Computed values

- ScSO [Cm]: DFT (r2SCAN) highest zone-center phonon frequency of the computed cell 667.1 cm⁻¹